1. monoclinic (P21/c) Hf0.5Zr0.5O2 with Ga on 9.38% of the cation sites and V on 9.38% of the cation sites, stress-free, one quasi-random Hf13Zr13Ga3V3O64 cell: LDA average clamped static dielectric constant 21.7, lowest principal static κ at fixed strain 16.8, intermediate principal value of the clamped static dielectric tensor 23.2, highest principal static relative permittivity at constant strain 25.2
2. zb-AlN:Ca,Ta with Ca on 8.33% and Ta on 4.17% of cation sites, relaxed lattice parameters and positions (zero stress), one Al42Ca4Ta2N48 SQS, no configurational averaging: PBEsol (remark: the same calculation in HSE06 missed its lab check) theoretical band gap E_g (counting any defect levels) 1.52 eV
3. C adlayer on the Mo(111) surface, slab cell with a surface area of 1.2 nm²: RPBE//rev-vdW-DF2 (remark: lies above a mixture of thinner and denser layers in rev-vdW-DF2) E_form per adsorbate (mean, 3.3 nm⁻², reference states CH4(g), H2(g)) 1.47 eV
4. GeO2 (P4_2/mnm), shear displacement by [001] across the (110) plane, glide plane in the 0.70 Å interlayer gap: r2SCAN (remark: not checked against measurements) γ_us (normal relaxation only) 2160 mJ/m², u_max/u_slip on the γ-line, with relaxation only perpendicular to the slip plane 0.5, τ_max (relaxed only along the normal) 33.07 GPa